Simulation summary

γ-indium monoselenide by HSE06@PBE → computed lowest direct band-gap energy E_dir 0.847 eV [measured: smallest direct gap 1.35 eV (rhombohedral)]
Al₃Cu (#139) by PET-OMat-S (machine-learned potential) (remark: without LO-TO splitting) → maximum zone-center phonon frequency (no LO-TO splitting) 329 cm⁻¹
Sc₂Ge₂Te₅ (#164) by LDA (remark: without LO-TO splitting) → maximum zone-center phonon frequency (no LO-TO splitting) 248 cm⁻¹
copper (#225) by r2SCAN → DOS near EF (about ±0.2 eV) 0.280 states/eV per atom, average electron speed at the Fermi level 11.57 10⁵ m/s
GaAl₄As₅ (#8) by PBEsol → mh* (harmonic average over directions) 0.203 m₀
Co₃Pt₂Ni₃ (#6), +4.5% strain along [010], no Poisson relaxation by revPBE → DOS near EF (about ±0.2 eV) 1.232 states/eV per atom, spin polarization near EF -72.35 %, maximum local spin moment 1.869 Bohr magnetons
KLiTa₂S₆ (#65) by r2SCAN → ΔEf -1.09 eV/atom
MgSnGe2Sb4 (Cm), -1.5% uniaxial strain along [010] by r2SCAN → longest Mg–X distance (X = first-shell neighbor) 3.448 Å, mean strain normal to the load axis 0.214 %